Computed values

Compound, Space group, System, Functional, net magnetic moment μ [Bohr magnetons per atom]
CoIr2In3, P-3m1, on the lattice of CoNi2In3, DFT (PBEsol), 0.1